crystal  space group  case  method  remark  result
rhombohedral iron(III) selenide (Fe2Se3)  R-3, #148  -  GGA-PBEsol  -  ρ 7.214 g cm⁻³; mean NN distance 2.358 Å; unit-cell edge length a 6.062 Å; lattice constant c 15.13 Å; avg. NN distance at the Fe site (6 neighbors) 2.389 Å
tetragonal CdMg4S2Se3  I-4m2, #119  -  PBEsol+D3(BJ)  -  volume per atom 24.9 A^3/atom
InAlAs2  P3m1  -1% biaxial strain in the (11-20) plane  PET-OMAD-S (machine-learned potential)  without LO-TO splitting  highest optical phonon frequency at Γ 342 1/cm
tetragonal Mo2FePt9  P4/mmm, #123  -  PET-OMat-S (machine-learned potential)  -  C44 116.4 GPa; polycrystalline Poisson's ratio ν (Hill average) 0.327; aggregate compressional wave velocity VP 4.374 km/s; polycrystalline shear wave velocity 2.220 km/s; Debye characteristic temperature from elastic data 298.1 K
hexagonal scandium monotelluride (ScTe)  P6_3/mmc, #194  ε_biax = +1.5% in the (10-10) plane, all other strains zero  HISS  -  strain energy 5.699 meV/atom; mean in-plane stress σ∥ (positive = tensile) 2.320 GPa
rhombohedral ordered Sn0.5Ge1.5Pb5  R3m, #160  -  r²SCAN  -  ρ 7.715 g cm⁻³; mean NN distance 2.834 Å; unit-cell edge length a 4.668 Å; lattice constant c 82.40 Å; avg. NN distance at the Pb site (4 neighbors) 2.927 Å
double perovskite barium iron molybdate  Fm-3m, #225  -  SOGGA  -  calculated Eg 0.00 eV
tetragonal TiGe  P4/mmm, #123  -  SCAN  -  volume per atom 15.5 A^3/atom
cubic K2TaBr6  Fm-3m, #225  +1.5% (001) biaxial strain  r²SCAN  -  volume per atom 32.3 A^3/atom
monoclinic TaNbI6Br2  C2, #5  uniaxial strain ∥ [010]: +1.5%, transverse dimensions constant  DFT-LDA  -  average electron effective mass 1.66 m0
tetragonal Ir4CoAl5  P4/mmm, #123  -  mBEEF  -  total magnetic moment per atom 0.05 μ_B/atom
monoclinic HfZrS2Se2  Cm, #8  -  rVV10  -  E_f -1.50 eV atom⁻¹